lithium sulphide [No. 71], V_Li⁰ center, 24-atom supercell at +3.6% (110) epitaxial strain
functional: r²SCAN+rVV10
remark: doubtful
net spin magnetisation per cell: 0.333 μB
largest on-site spin moment: 0.077 μB